First-principles data

When SiHCl<sub>3</sub>/α-cristobalite SiO<sub>2</sub>(101) with 4.9 Si–CH<sub>3</sub> nm⁻² (coverage 0.61 per nm², intact) is calculated with ωB97M-V//r²SCAN+rVV10 (remark: not checked against measurements), the adsorption energy (negative if bound) is -0.37 eV.